Computed values

compound; space group; system; functional; remark; result
NbSe2I2; C2/m; isolated sheet, 2 monolayers; LDA; -; VBM depth below vacuum 5.3 eV
strontium aluminum germanide Sr3Al2Ge2; Immm; (010) face, 4.8-Å-thick slab; r²SCAN+rVV10; doubtful: it includes the strain energy of another functional's geometry; surface energy 0.9 J/m2
Lu2AlNbO7; Cm; neutral O vacancy (site 2 of 5), 33-atom cell, from the pure elements; r²SCAN; -; formation enthalpy 6.8 eV
intermetallic FeZn2Al6; P31m; -; HSE; -; density of states N(E) averaged over approximately E_F ± 0.4 eV 0.304 states/eV per atom
Y6Ru5Ag; -; (001) film, about 7 Å thick ({110} on the underlying cubic axes), with Os for the outermost Ru; GGA-PBEsol; -; vacuum work function 3.9 eV
Fr2LiYAt6; I4/mmm; Te on the At site (Te_At), substituted fraction x = 1/18; r²SCAN; -; "mean dopant–neighbour distance over the 2 closest atoms 2.923 angstrom; volumetric strain based on volume per atom -0.642 %"
cesium silver rhodium fluoride Cs2AgRhF6; Fm-3m; -; SevenNet-l3i5 (machine-learned potential); -; volume per atom 18 Å³ per atom
intermetallic Y2ZnAl; Amm2; Li on the Zn site (Li_Zn), substituted fraction x = 1/6; r²SCAN+SOC; -; density of states N(E) averaged over approximately E_F ± 0.4 eV 0.912 states/eV per atom
barium aluminum germanide BaAl2Ge2; I4/mmm; -; EV93; -; density of states N(E) averaged over approximately E_F ± 0.2 eV 0.215 states/eV per atom
copper zinc gallium selenide CuZnGaSe3; Cm; (010) face, 5.9-Å-thick slab; r²SCAN; -; EA 4.1 eV
As2O3; P21; sheet, 1 layer; r²SCAN+D3(BJ)-ATM; -; VBM depth below vacuum 6.3 eV
magnesium palladium oxide MgPd3O6; Cmmm; Cu on the Pd site (Cu_Pd) (6-fold site), substituted fraction x = 1/12; r²SCAN+D3(BJ)-ATM; doubtful: it includes the strain energy of another functional's geometry; energy of substitution 0.7 eV